DFT results

a bilayer of H-MoSeTe (Se-Mo-Te from the bottom) on H-MoSeTe (Te-Mo-Se from the bottom) midway between AbA BaB and AbA CbC stacking, sites lettered from the bottom, anions in capitals by LDA (remark: not checked against measurements) => energy relative to AbA BaB stacking 25.90 meV per unit cell, vertical distance between the nearest atomic planes of adjacent layers 3.119 angstrom